Simulation summary

Q: What does r2SCAN+D3(BJ) give for C4H6O2S2 (P-1)?
A: The energy of formation is -0.41 eV per atom.

Q: What does HSE06 give for Nb4Cu3 (P6/mmm)?
A: The energy of formation is 0.08 eV per atom.

Q: What does r2SCAN give for MnTe5 (Cmmm) (remark: not the ground state)?
A: The energy of formation is -0.16 eV per atom.

Task: estimate the LDA result for FeCo5Al4 (P4/mmm) (remark: doubtful: it includes the strain energy of another functional's geometry).
Answer: energy of formation -0.52 eV per atom

Task: estimate the BEEF-vdW result for TiSn4S8Se2 (C2/m) (remark: doubtful: it includes the strain energy of another functional's geometry).
Answer: energy of formation -0.54 eV per atom

Task: estimate the r2SCAN+rVV10 result for Cd4Se3Te (R3m) (remark: doubtful: it includes the strain energy of another functional's geometry).
Answer: energy of formation -0.65 eV per atom

Q: What does PBEsol give for Mn2Co3Ge (P63/mmc)?
A: The energy of formation is 0.00 eV per atom.

Q: What does PBEsol give for Hf3FeCo2 (P4/mmm)?
A: The energy of formation is -0.39 eV per atom.